## NiAs-type BaO (11-24) [P6₃/mmc], BaO-terminated, with BaO beneath, from the bulk band edges
DFT (r2SCAN) results
conduction band minimum below the vacuum level: 0.36 eV
lab value: BaO (Fm-3m): electron affinity = 1 eV

## In₂Te₅(I) [Cc], Te vacancy, 4a position with (x, y, z) = (0.49, 0.27, 0.74)
r2SCAN+rVV10 with HSE06 band edges results
remark: further charges may be stable
acceptor ionization energy (1-/0): 0.96 eV
(1-/0) defect level below the bottom of the conduction band: 0.36 eV

## In₄IrCa (100) [Pmma], terminated by half a plane of In, with In and CaIrIn beneath
DFT (r2SCAN) results
E_vac − E_F: 4.13 eV

## cubic Y₂O₃, Y vacancy adjacent to a Si atom occupying an Y lattice site
DFT (r2SCAN) results
remark: the host may rearrange around Si_Y–v_Y(-4); Si_Y–v_Y(-4) may not be converged
metastable (4-/3-) defect level above the top of the valence band: 4.34 eV